DFT results

compound, system, functional, remark, result
SiBrI3(ads) on NbSi2(10-12) with Si termination, -, rev-vdW-DF2, -, minimum adsorbate–surface I–Nb distance 2.94 Å; minimum adsorbate–surface I–Si distance 2.96 Å; d_Br–Si of the adsorbed species 2.24 Å; d_max(Si-I) within the adsorbate 2.66 Å
an SnS-type monolayer of GeS, "at -4% biaxial strain, in a form with no polar shift, on the polar form's lattice", HSE06 on r²SCAN+rVV10 geometries, not checked against measurements, energy referenced to the polar state 643.29 meV per 4-atom cell
rearranged amorphous Si3N4 with NH2 and NH groups, "one impact of a neutral 35 eV Ar atom, incident along the normal, aimed at a point 0.1 Å from the middle of the widest gap between the top atoms, on a line that passes 1.87 Å from H 2.1 Å below the top and 0.54 Å from N 3.1 Å below the top, slab at 0 K, at the moment of the greatest force on the projectile", r²SCAN, "not checked against measurements; one trajectory, not a mean; a learned potential made the glass", E_pot relative to the resting slab plus the isolated projectile 12.24 eV
HCN adsorbed on Ru(10-15), -, optB88-vdW//rev-vdW-DF2, the same calculation in rev-vdW-DF2 missed its lab check, "binding energy to the surface (negative if bound) -2.50 eV; formation energy E_f with respect to gaseous CH4, NH3 and H2 0.59 eV"
Al substituted at the Ta position in non-crystalline Ni50Ta50, averaged over sites, r²SCAN, not checked against measurements; a learned potential made the glass; only 2 sites gave a value; sites were chosen for an easy hop of the host's atom, "vacancy binding energy, Eb, with a neighbouring Ta vacancy (positive if attractive) -0.03 eV; Em into a neighbouring V_Ta 0.35 eV"
"amorphous HfO2 with 6.7 Br per nm² put in place of OH, relative to a starting surface with 6.7 OH per nm²", "reaction OH(surface) + 1/2 Br2(g) → Br(surface) + 1/2 O2(g) + 1/2 H2(g), simulation cell with a 1.20 nm² cross-section parallel to the surface", HSE06//r²SCAN+rVV10, "not checked against measurements; a rebuilt layer, which a real surface needn't reach; one patch of a glass that a learned potential made", mean differential reaction energy over the range from zero to this coverage 1.99 eV
the aqueous cleavage of the Si-H bond of Si(GeH3)(SiH3)(OH)-H (a cluster model of SiGe) by HF2⁻, "3 further explicit waters, etchant at 1 mol/L, associative path", LC-ωPBE-D3(BJ)/SMD//B3LYP-D4, this method missed its lab check, Gibbs free energy barrier at 25 °C (largest rise from the reactants or any preceding minimum) 61.0 kJ/mol; log10 of the Eyring rate constant per bond (s⁻¹) at 25 °C and 1 M etchant 2.1
"amorphous mixed oxide of indium, gallium and zinc in the atomic proportions 3:2:1", "O atom (bonded to 2 In and 1 Ga at 1.80 to 2.17 Å), defect-free, melt-quenched sample 1", HSE06 on r²SCAN geometries, such values missed their lab check; a learned potential made the glass, ¹⁷O quadrupolar coupling constant C_Q 5.95 MHz
one added water molecule (whole or as two hydroxyls) in amorphous In-Ga oxide (In:Ga = 1:1), "at a site beside a void where it rests at charge 0 as two hydroxyls, with O bonded to Ga at 1.86 Å, In at 2.14 Å, and O bonded to Ga at 2.01 Å, In at 2.41 Å, In at 2.60 Å, Fermi level at the conduction band minimum, against water vapour", DD-PBE0, "a learned potential made the glass; not checked against measurements, and a related check on crystals missed; without dispersion; one site in one model", E_f (q = 0) -0.45 eV
clean (111) surface of bixbyite In2O3, "reaction In(OiPr)* + iPrOH(g) → In(OiPr)2* + H* (on O) at a top In atom (originally bonded to 5 O), simulation cell with a 1.78 nm² cross-section parallel to the surface", rev-vdW-DF2//r²SCAN+rVV10, not checked against measurements; a state may be metastable, energy change on ligand uptake -1.69 eV
sublimation 1/2 Zn2(C9H18NO)2(Et)2(s) → ZnC11H23NO(g) (C9H18NO has SMILES CC1(C)CCCC(C)(C)N1[O-]), "crystal of discrete molecules packed in C2/c, 2 f.u. in the primitive cell", r²SCAN+rVV10//rev-vdW-DF2, the same calculation in rev-vdW-DF2 missed its lab check on differences between like compounds, "ΔE_sub (static, no vibrations) 138.3 kJ/mol; ΔH_sub(298 K) estimated as ΔE_static − 2RT 133.3 kJ/mol"
tetragonal (P42/nmc) Hf0.5Zr0.5O2 with Si on 3.12% of the cation sites, "stress-free, one quasi-random Zr16Hf15SiO64 cell", DFT-LDA, not checked against measurements, shortest axis of the pseudocubic unit cell 5.013 Å; intermediate pseudocubic lattice parameter 5.017 Å; maximum pseudocubic lattice parameter 5.084 Å
SiO2(101) surface in the α-cristobalite phase with a silanol number of 4.9 OH/nm² (single silanols), "etch step (*O)3Si(NH2) + H2O(g) → (*O)3Si(OH) + NH3(g) (H2O replacing NH2), computational cell spanning 1.63 nm² in the surface plane", HSE06-D3(BJ)//r²SCAN+rVV10 with a CCSD(T) cluster correction, not checked against measurements, adsorption energy ΔE_ads of the unreacted species (more negative = more strongly bound) -0.68 eV; reaction energy ΔEr (free reactants → free products) -0.31 eV; final-state energy relative to the separated reactants (products still adsorbed) -0.55 eV; desorption energy of the gas-phase product 0.24 eV
polar dissociation of an isolated TaHF4 molecule to TaHF3⁺ and F⁻ by electron impact, -, B2GP-PLYP-D3(BJ)//ωB97X-D3(BJ), not checked against measurements, thermodynamic threshold energy at 0 K 10.34 eV
a Si dangling bond (backed by three C) with added H near the interface of SiO2 on 4H-SiC(1-100), 0.3 Å into the 4H-SiC from interface 1, HSE, one site in one model; shallow levels aren't counted; a lower structure may be missing, charge state stable throughout the bandgap of 4H-SiC 0.00 e
the reaction TiCpCl* → Ti(Cp)* + Cl* on Si-terminated C49-TiSi2(021) (axes a < c < b), -, RPBE//rev-vdW-DF2, "the surface itself rearranges; the saddle has no imaginary mode on a rigid slab; the barrier may be far too high, as the path may not begin at the reactant's lowest pose", activation energy (Ea) relative to the adsorbed reactant state 0.49 eV